Mo(NMe2)4 adsorbed on β-Si3N4(0001) with 6.0 F and 6.0 NH per nm², intact molecule, surface coverage 0.67 nm^-2; r2SCAN+rVV10; surface deformation energy 0.00 eV; adsorbate contribution to the deformation energy 0.01 eV; interaction energy of adsorbate and substrate frozen in their adsorbed geometries -0.63 eV; change in nonlocal dispersion energy on adsorption -0.50 eV
O loss from RuO(acac)* to give Ru(acac)* and O* on Ru(101̄1), acac: acetylacetonate; r2SCAN+rVV10//rev-vdW-DF2 (remark: this method puts whole depositions too far uphill; close to its periodic image, so may depend on the cell's size); reaction energy for separately adsorbed reactants and products -0.17 eV
gas-phase reaction [Cd(NEtMe)2]2 → 2 Cd(NEtMe)2; a collision-limit estimate on PBE0-D3(BJ) (remark: not checked against measurements); upper-limit estimate of log10(k∞ / s⁻¹) at T = 200 °C 4.8; upper-limit estimate of log10(k∞ / s⁻¹) at T = 300 °C 7.5; upper-limit estimate of log10(k∞ / s⁻¹) at T = 400 °C 9.4
AlMe2Cl adsorbed on α-cristobalite SiO2(101) with 4.9 single silanols per nm², intact molecule, surface coverage 0.61 nm^-2; r2SCAN+rVV10; surface deformation energy 0.44 eV; adsorbate contribution to the deformation energy 0.36 eV; interaction energy of adsorbate and substrate frozen in their adsorbed geometries -2.25 eV; change in nonlocal dispersion energy on adsorption -0.25 eV
Ir(CH₂CHCH₂)₂ + O → Ir(CH₂CHCH₂)(CH₂CHCH) + OH reaction with all species adsorbed on Ir(111); rev-vdW-DF2 (remark: this method missed its lab check; the barrier may be far too high, as the path may not begin at the reactant's lowest pose); reaction barrier referenced to the separately adsorbed reactants 1.33 eV
the aqueous cleavage of the Ge-O bond of Ge(GeH3)3-OH (a cluster model of germanium) by H2O2 (keeping its O-O bond), 3 further explicit waters, etchant at 1 mol/L, associative path; r2SCAN-D4/SMD//B3LYP-D4 (remark: this method missed its lab check); Gibbs free energy of association of the separated reactants into the reactant complex at 25 °C 13.7 kJ mol⁻¹; free energy of TS1 with respect to the isolated reactants at 25 °C (Ge–O formation with 2 H transfers) 85.4 kJ mol⁻¹; Gibbs free energy of the intermediate (adduct) relative to the separated reactants at 25 °C 83.4 kJ mol⁻¹; free energy of the second transition state (Ge–O bond breaking and 2 hydrogen transfers) with respect to the isolated reactants at 25 °C 83.7 kJ mol⁻¹; free energy of the product complex with respect to the isolated reactants at 25 °C 13.0 kJ mol⁻¹
the reaction cyclo[CCHCH(O)CHCHCH]* + O* → cyclo[CCCH(O)CHCHCH]* + OH* on Mo(321); harmonic transition-state theory on optB88-vdW//rev-vdW-DF2 (remark: the same calculation in rev-vdW-DF2 missed its lab check on barriers); log10 of the forward rate coefficient in s⁻¹ per surface site at 200 °C, for unit coverages of the reactants 1.5; log10 of the forward rate coefficient in s⁻¹ per surface site at 300 °C, for unit coverages of the reactants 3.6; log10 of the forward rate coefficient in s⁻¹ per surface site at 400 °C, for unit coverages of the reactants 5.0; log10 of the reverse rate coefficient in s⁻¹ per surface site at 300 °C, for unit coverages of the reacting species 2.2
HfO2 on In-terminated InP(001), In atom (bonded to 1 H at 1.72 Å, 1 O at 2.16 Å and 2 P at 2.55 to 2.56 Å; 0.5 Å into the InP from the interface) in a stack; r2SCAN ΔSCF on HSE06 geometries (remark: atoms' shifts narrowly missed their lab check; one small model of the interface); In 3d binding energy shift relative to the average inside the InP layer 0.16 eV
Ge (Fd-3m) with B on 3.12% of the Ge sites (1.4×10²¹ cm⁻³), periodic array of neutral dopants, at the undoped r2SCAN lattice, no spin-orbit coupling, conduction band edge taken at L; r2SCAN (remark: not checked against measurements); hole–dopant scattering potential (rms matrix element × cell volume) for states 0.78 Å⁻¹ apart and 0.40 eV from the band edge 22 eV Å³
adsorbed SiBr on Si-terminated NbSi₂(101̄2); rev-vdW-DF2; Bader charge on the adsorbate (net) -0.31 e; Δφ on adsorption at 1.53 nm² per adsorbate 0.07 eV; highest harmonic wavenumber of the adsorbate 432 cm⁻¹
VF2 (P42/mnm); RPBE//rev-vdW-DF2 (remark: has imaginary modes; open d shells are described poorly without a U; on a k-mesh that can miss the band edges); theoretical bandgap energy 1.53 eV
amorphous In-Ga-Zn oxide (In:Ga:Zn = 1:1:2), O vacancy (charge +1; the missing O was bonded to 1 Ga and 3 Zn; nearest metals Ga at 1.6 Å, Zn at 2.0 Å, Zn at 2.1 Å, Zn at 2.3 Å and Zn at 3.3 Å); LAK on r2SCAN geometries (remark: not checked against measurements; a learned potential made the glass; this form is never the stable one in HSE06); root-mean-square width of the entire electron spin resonance spectrum arising from indium, gallium and hydrogen hyperfine interactions 49.7 mT; rms EPR linewidth ΔB_rms (whole pattern, In, Ga and H hyperfine structure, top-contributing nucleus left out) 7.1 mT; normalized participation ratio of the spin density (~160-atom cell) 0.057